First-principles data

We ran LDA on tetragonal Sn₂CaSb (P4/mmm) and found that its DOS near EF (about ±0.4 eV) is 0.503 states/eV per atom.
We ran r2SCAN on neutral La on the Y site (La_Y) (site 1 of 2) in tetragonal InY₃La₁₂ (P4/mmm) (32 atoms per supercell) and found that its DOS near EF (about ±0.4 eV) is 1.407 states/eV per atom.
When Ca3Cu2O4Br2 (I4/mmm) is calculated with r²SCAN+D3(BJ), the DOS near EF (about ±0.4 eV) is 0.141 states/eV per atom.
When triclinic ordered V₆Mo₀.₅W₀.₅ (P-1) is calculated with r²SCAN-L, the DOS near EF (about ±0.4 eV) is 1.452 states/eV per atom.